Computed values

## (101) surface of α-cristobalite SiO2 with 4.9 Q³ silanols/nm², band of the Hf-O stretch of OH bonded to Hf (mixed with the bend of OH bonded to Hf; the higher in wavenumber of 2 such; one mode per cell) at the reacting site before the step Hf-O-H* + ZrCl4 → Hf-O-ZrCl3* + HCl (earlier: HfCl4 binds at O-H and loses Cl as HCl, then H2O replaces the grafted group's Cl with OH, releasing HCl (three times)), cell area 1.6 nm²
r2SCAN+rVV10 results
remark: not checked against measurements; less sure, as it couples to atoms that were held
out-of-plane IR intensity per cell: 0.7 km/mol

## removal of O from IrO(chd)* to leave Ir(chd)* on Ir(211), with O adsorbed on the surface, chd: 1,3-cyclohexadiene
harmonic transition-state theory on r2SCAN+rVV10//rev-vdW-DF2 results
remark: the same calculation in rev-vdW-DF2 missed its lab check on barriers; an adsorbate's ring lies on the surface, and has nearly left its metal; the saddle has no imaginary mode on a rigid slab
log10 of the forward rate constant in s⁻¹ at 200 °C: 8.9
log10 of the forward rate constant in s⁻¹ at 300 °C: 9.5
log10 of the forward rate constant in s⁻¹ at 400 °C: 10.0

## amorphous In-Ga-Zn oxide (In:Ga:Zn = 4:1:1), In atom (bonded to 6 O at 2.11 to 2.63 Å), defect-free, quenched sample 5
r²SCAN results
remark: such values missed their lab check, which had only other elements; a learned potential made the glass
indium-115 quadrupolar coupling C_Q: 199 MHz
asymmetry ηQ of the quadrupole coupling tensor: 0.54

## Mo((CH3)3CN)(N(CH3)2)2 adsorbed on Mo/Si-terminated tetragonal MoSi2(110)
rev-vdW-DF2 results
smallest bond length between Mo of the adsorbate and Si of the surface: 2.39 Å
minimum Mo-Mo bond length between adsorbate and surface: 3.03 Å
smallest bond length between H of the adsorbate and Mo of the surface: 2.11 Å
smallest bond length between N of the adsorbate and Mo of the surface: 2.26 Å
longest carbon-carbon bond length in the adsorbate: 1.54 Å
r_max(Mo–N), adsorbate-internal bonds: 2.15 Å

## Si dangling bond (backed by two Si and one Ge) with P in place of the Si near the interface of SiO2 on Si0.5Ge0.5(001) strained to Si, within Si0.5Ge0.5, 0.8 Å from interface no. 2
HSE06 results
remark: one site in one model; not checked against measurements
passivation reaction energy (negative if exothermic) exchanging atoms with black P and Si (Fermi level at mid-gap of Si0.5Ge0.5): -1.30 eV

## Si0.5Ge0.5(100), with OH on each dimer's Si and H on its Ge, on alternate sides of the row, etch step (*Ge)(*GeH)(*Si)Si(OH) + HF(g) + H2O(g) → (*Ge)(*Si)SiF(OH) + *GeH2 + H2O(g) (HF breaking the Si-Ge dimer bond, with H2O as the proton's relay), at the Si that starts bonded to O at 1.66, Si at 2.36, Ge at 2.40 and Ge at 2.46 Å, whose 2.46 Å bond breaks, 1.22 nm² cell
r2SCAN+rVV10 results
remark: its k-points omit Γ, so the gap may be too wide; one random arrangement of the alloy
HOMO level of the slab before the etch step (E_vac = 0): -4.73 eV
E_LUMO (slab, before reaction, vs. vacuum): -3.24 eV
slab HOMO energy vs. vacuum after reaction, with any gas-phase product removed: -4.82 eV
slab LUMO energy vs. vacuum after reaction, with any gas-phase product removed: -3.26 eV

## ZrO2 (polar orthorhombic, No. 29) doped with Al on 6.25% of cation sites and H on 3.12% of anion sites, zero stress, one Zr30Al2O62H2 special quasirandom structure (SQS)
r2SCAN+rVV10 results
direction-averaged clamped-strain static permittivity: 25.1
ε11^S (static, a = long axis): 20.6
clamped static relative permittivity along b: 26.7
κ along the polar axis c (static, fixed strain): 28.0

## orthorhombic Sb2S3, Ta at the Sb position, Wyckoff position 4c, coordinated by 5 S at an average distance of 2.70 Å
r2SCAN+rVV10 with HSE06 band edges results
remark: a lower state may be missing; such peaks were too low in GaN
emission peak energy for radiative hole capture in charge state +1: 1.06 eV

## a bilayer of SnSSe (S-Sn-Se from the bottom) on GaSe in AbbA CaB stacking, sites lettered from the bottom, anions in capitals, strained to a common lattice
optB86b-vdW results
remark: not checked against measurements; sensitive to the choice of valence shells
total energy with respect to AbbA BcA stacking: 9.16 meV per unit cell
interlayer distance between facing atomic planes: 3.067 Å

## corundum (Al2O3), Zr at the Al position next to Zr at the Al position, charge -1, spin 1/2, about Ci symmetry, nucleus: Al with 6 O at 1.82 to 1.99 Å, 3.24 Å from the atom with the most spin, mean of 2 alike
r2SCAN on HSE06 geometries results
aluminum-27 nuclear quadrupole coupling eQV_zz/h: -4.10 MHz
spin density integrated over the atom's Voronoi cell: 0.005 electrons

## monoclinic ZrO2 (P21/c), N at the O position next to Ti at the Zr position, charge +3, at a 3-fold site of O, C1 symmetry, local vibrational mode: the only one
PBEsol at r2SCAN's lattice results
remark: its lab check passed, but had no case like this
harmonic frequency ω: 925 cm-1

## ceria (CeO2) (Fm-3m), P at an interstitial site
DD-RSH-CAM results
remark: a lower state may be missing; r2SCAN misplaces the host's 4f levels; an unsure finite-size correction; this method missed its lab check
(+5/+4) CTL above the VBM: 3.06 eV
(+5/+4) CTL below the CBM: 2.07 eV

## cubic ordered ZnSe0.25S0.75 (P-43m), Fe at an interstitial site, ordered phase of the alloy
HSE06 results
remark: a lower state may be missing; this method missed its lab check on levels
no-phonon line energy for electron trapping by the defect in charge state +2: 1.70 eV
lattice reorganization energy λ (e⁻ capture, initial q = +2): 0.37 eV
average phonon energy ⟨ħω⟩ for electron trapping at a defect of charge +2: 31 meV
lower bound on the Huang–Rhys factor S for electron capture in charge state +2: 11.8
classical electron capture barrier for charge state +2: 1.20 eV
luminescence peak if a centre of charge +2 captures an electron radiatively: 1.33 eV

## gaseous MoH(SH)Cl4
ωB97X-D3(BJ) results
remark: a species has a lower, rearranged form
electric dipole magnitude: 3.30 D

## reaction H3PO4 + Si(OH)3(OGa(OH)2(H2O)) → P(O)(OH)2(OGa(OH)2(H2O)) + Si(OH)4 in water, 1 molar in pure water, molecules treated as undissociated, explicit solvent omitted
LC-ωPBE-D3(BJ)/SMD//B3LYP-D4 results
remark: checked against only a few measurements
reaction free energy at 25 °C: -26.1 kJ/mol

## the reaction Ru(dmbd)(CO)3* → Ru(CH3C(CH2)C(CH2)CH2)(CO)3* + H* on Ru(10-15) precovered with 5.9 NH per nm², 1.69 nm² cell, dmbd: 2,3-dimethylbutadiene
harmonic transition-state theory on rev-vdW-DF2 results
remark: this method missed its lab check on clean surfaces' barriers; the barrier may be far too high, as the path may not begin at the reactant's lowest pose; the layer rearranges into a higher form than its reference, and a lower one may exist; the search may have missed a lower arrangement of the layer; may be too fast, as any rise to the separated fragments isn't counted; further bonds break past the saddle
log10 of the reactive sticking coefficient at 300 °C, neglecting site blocking by the layer: 0.0

## CoCl2(ads) → CoCl(ads) + Cl(ads) on CoSi2(111) (Si termination, Si precoverage 16.1 nm⁻²), surface cell area 1.12 nm²
RPBE//rev-vdW-DF2 results
remark: this method puts whole depositions too far uphill; it may split as it lands
ΔE_rxn (species adsorbed separately): -0.25 eV

## cuprite (Cu2O), Cl at the O position next to a vacant Cu site, charge 0, atom: O with 3 Cu at 1.81 Å, 1.7 Å from the defect
r²SCAN results
ground-state Bader charge of O: -1.05 e
Bader charge difference Δq of O (defective minus pristine crystal): 0.05 e

## Sn(CH3)4 + SiHCl → Sn(SiHClCH3)(CH3)3 (insertion, gas phase)
ωB97X-D3(BJ) results
length of the reacting Sn–C bond in the first reactant: 2.14 Å
Mayer bond order in reactant 1 of the Sn–C bond involved in the reaction: 1.02
Hirshfeld charge of Sn in the first reactant: 0.52 e

## RhCl(CO)2 adsorbed on Si-terminated MnP-type RhSi(011) (axes b < a < c) precovered with 7.6 CH3 per nm², 1.58 nm² cell
optB88-vdW//rev-vdW-DF2 results
remark: the same calculation in rev-vdW-DF2 missed its lab check on clean surfaces; the surface itself rearranges; the layer rearranges into a higher form than its reference, and a lower one may exist; the search may have missed a lower arrangement of the layer
binding energy to the surface (negative if bound): -1.85 eV

## diamond (C), B-vacancy complex, spin-polarized, total moment 0 μB at charge state +1 and 1 μB at charge state 0
DD-r2SCAN results
remark: such barriers missed their lab check, and real ones can be far lower
Eb,p (classical, CC diagram, q = 0 before capture): 1.22 eV
non-radiative hole-capture barrier by Marcus theory, starting from charge state 0: 1.06 eV

## a-InGaO (In:Ga = 1:2), O atom (bonded to 1 In and 2 Ga at 1.85 to 2.11 Å) (the higher in coupling of 2 such), sample 5, generated by quenching, no defect introduced
r²SCAN results
remark: such values missed their lab check; a learned potential made the glass
¹⁷O quadrupolar coupling constant C_Q: 5.85 MHz
asymmetry ηQ of the quadrupole coupling tensor: 0.46

## amorphous TeO2, reaction Te-O + H2O → Te-OH + H-O of one molecule with one Te-O bond, at one 2.13 Å bond picked for a low transition state, with the attacked Te bonded to 4 O, and the leaving O to 2 Te at an angle of 112° to the bond
rev-vdW-DF2 on r2SCAN+rVV10 geometries results
remark: not checked against measurements; a learned potential made the glass; other bonds change too
pre-reactive complex energy relative to the separated reactants (free molecule and empty glass): -0.43 eV

## prereaction complex for gas-phase formation of Ta(NH2)3Cl2 and CH4 from Ta(CH3)(NH2)2Cl2 and NH3 by protonolysis, singlet spin state
PW6B95-D3(BJ)//ωB97X-D3(BJ) results
remark: not checked against measurements
enthalpy change from the free reactants at 298 K: -79.6 kJ/mol

## GaP (F-43m) with Sn on 6.25% of the Ga sites (1.5×10²¹ cm⁻³), periodic array of neutral dopants, at the undoped r2SCAN lattice, no spin-orbit coupling
TASK on r2SCAN geometries results
remark: not checked against measurements; the sampled k-points may miss some valleys
εF − εc: 0.286 eV

## reduced-density amorphous InGaZnO4 (ρ = 5.24 g cm⁻³), Ga atom (neighbours O at 1.82, 1.83 and 1.92 Å; nearest metal Zn at 2.85 Å; 1.75 Å from the defect) with the most spin in its sphere at an O vacancy holding one H (charge 0; as H on metal; the missing O was bonded to 1 In, 1 Ga and 1 Zn; nearest metals In at 1.5 Å, Ga at 1.8 Å, Zn at 2.2 Å, Zn at 3.4 Å and Zn at 3.5 Å)
LAK on r2SCAN geometries results
remark: not checked against measurements; a learned potential made the glass; the isotropic part lacks core polarization; this form is never the stable one in HSE06
isotropic component of the ⁶⁹Ga hyperfine coupling tensor: 1458 MHz
smallest-magnitude principal value of the ⁶⁹Ga hyperfine tensor: 1399 MHz
intermediate-magnitude principal component of the gallium-69 hyperfine interaction: 1403 MHz
largest-magnitude principal component of the gallium-69 hyperfine interaction: 1574 MHz

## interstitial H near the interface of amorphous HfO2 on amorphous In2O3, 2.1 Å into the amorphous HfO2 from interface 1, bonded to 1 O at charge +1, bonded to 2 Hf + 1 In at charge -1, Fermi level at the VBM of amorphous In2O3, against H2 molecules
HSE06 results
remark: one site in one model; not converged with the cell's size; its depth differs with its charge; not checked against measurements
formation energy of the -1 charge state: 3.94 eV

## [Fe(CH2N5)2(H2O)4] in water, octahedral, quintet, ligand bound by 2 ring N; ligand, in any protonation state: 5-aminotetrazolate
ωB97M-V/SMD//B3LYP-D4 with no outer waters results
partial charge on Fe from IAO population analysis: 1.40 e
mean intrinsic atomic orbital charge per 5-aminotetrazolate ligand: -0.78 e
⟨q_IAO⟩ of the H₂O ligands: 0.04 e
intrinsic atomic orbital (IAO) charge of the most positive hydrogen: 0.430 e
Fe atomic spin density: 3.78

## polar orthorhombic (Pca21) ZrO2 with La on 12.5% of the cation sites and W on 6.25% of the cation sites, stress-free, one quasi-random Zr26La4W2O64 cell
HSE06 results
remark: not checked against measurements
cell length a: 5.364 Å
lattice parameter b: 5.138 Å
c-axis length: 5.157 Å

## protonolysis reaction WBr5 + (CH3)2NNH2 → W(CH3N(CH3)NH)Br4 + HBr in the gas phase
transition-state theory with Eckart tunneling on ωB97M-V//ωB97X-D3(BJ) results
remark: this method missed its lab check on rates; overstated, as the saddle lies below the reactants; strong spin-orbit coupling is left out
log10 of the ratio of reaction rate to collision rate at 100 °C in the high-pressure limit: -2.6
log10 of the ratio of reaction rate to collision rate at 200 °C in the high-pressure limit: -3.5
log10 of the ratio of reaction rate to collision rate at 300 °C in the high-pressure limit: -4.1
log10 of the ratio of reaction rate to collision rate at 400 °C in the high-pressure limit: -4.4

## Al on Si's site near the interface of SiO2 on the polar faces of Al0.25Ga0.75N, 1.3 Å into the amorphous SiO2 from interface 2, the N face, (000-1), of Al0.25Ga0.75N against SiO2, at a site bonded to 1 N + 3 O
HSE06 results
remark: one site in one model
net spin moment of the cell at charge +1: 0.00 μB
shortest bond length of the Al atom, to O, charge state +1: 1.808 Å
IAO atomic charge of Al for the defect in charge state +1: 1.33 e

## N grain boundary diffusion along the Σ9 (114)[1-10] symmetric tilt boundary in fcc Rh
r²SCAN results
remark: this method missed its lab check
E_segr vs the solute in its ground-state site in bulk Rh (<0 = bound): -1.24 eV